Simulation summary

BaAuBiSe3 (space group P21/m), (001) surface, 9.1 Å film by vdW-DF-cx → EA 3.82 eV
CuC3NH4I, neutral H vacancy (site 4 of 4) in a sheet, 40-atom cell by r2SCAN meta-GGA → EA 4.18 eV
trigonal MgMn2O8 (space group P-3m1, trigonal), sheet, 2 layers by HSE06+D3 → EA 6.35 eV
Sr2PdO4 (space group Pbam), (010) surface, 4.9 Å film by HISS+SOC → EA 2.27 eV
monoclinic YBiO4 (010) (space group C2/c, monoclinic), 5.5 Å film by r2SCAN meta-GGA → EA 5.50 eV
orthorhombic HfNAt (space group Pmmn, orthorhombic), sheet, 2 layers by rev-vdW-DF2 → EA 4.03 eV
monoclinic distrontium diphosphate (110) (space group C2/m, monoclinic), 17.0 Å film by r2SCAN+D3(BJ)-ATM → EA 0.68 eV
AgHgSI (space group P212121), (010) surface, 3.8 Å film by HSEsol → EA 3.31 eV
cubic potassium germanium fluoride (110), 11.6 Å film by GAM → EA 2.19 eV
TiGeO4 (space group I-4m2), (100) surface, 9.3 Å film by r2SCAN+SOC → EA 4.34 eV
tetragonal Cs2TiBr5I (100) (space group I4mm, tetragonal), 15.3 Å film by r2SCAN meta-GGA → EA 4.84 eV
tetragonal HfWO4 (110) (space group I41md, tetragonal), 9.6 Å film by WC → EA 4.10 eV